Calculated properties

formula	symmetry	system	method	result
Ba2Ca2SbBiS	I4mm, no. 107	-	hybrid DFT (HSE06)	calculated band-gap energy 1.1 eV
Nb2CSe2	R-3m, no. 166	-	HSE12s	calculated band-gap energy 0.0 eV
Cd2Hg4ZnTe7	Cm, no. 8	Sb incorporated on the Te sublattice (Sb_Te) (site 4 of 7), 1 out of 21	DFT (r2SCAN)	cell parameter a 7.953 Å; lattice constant b 4.591 Å; c lattice constant 26.48 Å; average nearest-neighbor distance at the 4-coordinate dopant site 2.702 Å; relative variation of the volume per atom -0.148 %
Zr2GaN	P63/mmc, no. 194	neutral vacant Ga site (Vac_Ga), 32 atoms per supercell	mBEEF	density of electronic states g(E) within roughly 0.4 eV on either side of the Fermi level 0.405 states/eV per atom